Calculated properties

Crystal  System  Theory  Remark  Result
Co solute at the Σ13 (431)/[-111] symmetrical tilt grain boundary of fcc Cu  solute at the most compressed Cu site of the GB, 1 atom per 0.98 nm²  r2SCAN meta-GGA  this method missed its lab check  E_seg vs. substitutional solute in bulk Cu (E_seg < 0: segregation favored) 0.03 eV
freestanding ZrO2 membrane with (001) faces and 5 cation layers, derived from the centrosymmetric Pbcn polymorph  indexed with a = 5.0 Å, b = 5.6 Å, c = 5.2 Å, no adsorbates  r²SCAN on r²SCAN+rVV10 geometries  not checked against measurements  relative energy of the parent bulk polymorph, referenced to bulk monoclinic P21/c 125.9 meV per cation